First-principles data

## γ-triphosphorus pentanitride (Imm2, #44)
PBE results
formation enthalpy: -0.17 eV per atom
measured: P3N5 (phase not stated): formation enthalpy = -71.4 kcal/mol (relative to white phosphorus)

## orthorhombic LaBS3 (Pna2_1, #33)
HSE06 results
formation enthalpy: -1.49 eV per atom